First-principles data

[r2SCAN] Rh3Pb2S2 in R-3m: ρ = 9.77 g/cm3, energy above the convex hull of competing phases = -54 meV atom⁻¹, electronic DOS g(E_F) = 0.49 per eV per atom; vs experiment: density = 10.01 g/cm³ (rhombohedral, directly measured)
[r2SCAN] HgCu4Tb in F-43m, no. 216: ρ = 11.16 g/cm3, energy above the convex hull of competing phases = -29 meV atom⁻¹, electronic DOS g(E_F) = 0.44 per eV per atom